Calculated properties

the aqueous cleavage of the Si-N bond of Si(NH2)2F-NHSiH3 (a cluster model of silicon nitride) by H3PO4, 6 further explicit waters, etchant at 1 mol/L, associative path / ωB97M-V/SMD//B3LYP-D4 (remark: this method missed its lab check) / relative electronic energy of the product complex (separated reactants set to zero): -171.3 kJ mol⁻¹